Formula & Case & Theory & Remark & Stable charge across the gap of amorphous In2O3 [e] \\
\hline
interstitial H atom in the vicinity of the a-HfO2/a-In2O3 interface & z = 3.2 Å into a-In2O3 (z = 0 at interface 1), nearest bonded atoms 1 O at q = +1 and 1 In at q = -1 & TASK & one site in one model; shallow levels aren't counted & 1 \\